DFT results

[HSE06] Ag7Cu2 (C2/m): enthalpy of formation = 0.0 eV atom⁻¹
[r2SCAN] Pt₄NiAlCo₄ (Cmmm): enthalpy of formation = -0.3 eV atom⁻¹
[r2SCAN] Sr₂Cu₂ScAlN₂ (Imma): enthalpy of formation = -0.6 eV atom⁻¹
[PBEsol] In4GaPAs4 (Cm): enthalpy of formation = -0.2 eV atom⁻¹
[HSE06] Sc₂O₃ (R3̄c): enthalpy of formation = -3.8 eV atom⁻¹; vs expt.: Sc2O3 (Ia-3): formation enthalpy = -1908.7 kJ/mol (298 K)
[vdW-DF] Hf₃Ti₂S₄Se₆ (Cm) (remark: doubtful: it includes the strain energy of another functional's geometry): enthalpy of formation = -1.4 eV atom⁻¹
[LDA] AgCdHgAlTe₄ (I4̄): enthalpy of formation = -0.3 eV atom⁻¹
[HSE06] NbW₂Mo₄ (Fmmm) (remark: doubtful: it includes the strain energy of another functional's geometry): enthalpy of formation = 0.0 eV atom⁻¹
[r²SCAN+D3(BJ)-ATM] Ti₂NbGe (P2₁/m): enthalpy of formation = -0.4 eV atom⁻¹
[r2SCAN] Mg₄Sc₅Al (P4/mmm): enthalpy of formation = -0.1 eV atom⁻¹
[r2SCAN] Zn₄SiGe₃O₁₂ (Cm): enthalpy of formation = -1.9 eV atom⁻¹
[r2SCAN] Zr₄RhGa (I422): enthalpy of formation = -0.6 eV atom⁻¹
[LDA] Re₃S₃Se₂Te (Cm) (remark: doubtful: it includes the strain energy of another functional's geometry): enthalpy of formation = -0.3 eV atom⁻¹
[HSE06] ZrNb₂VN₄ (Imm2) (remark: doubtful: it includes the strain energy of another functional's geometry): enthalpy of formation = -1.3 eV atom⁻¹
[LDA] Sc₂CF₂ (P3̄m1), two-dimensional structure, thickness 1 layer (remark: doubtful: it includes the strain energy of another functional's geometry): enthalpy of formation = -2.6 eV atom⁻¹
[PBEsol] Au₄SiO₄ (P4₂/n) (remark: doubtful: two programs disagree under PBEsol): enthalpy of formation = -0.7 eV atom⁻¹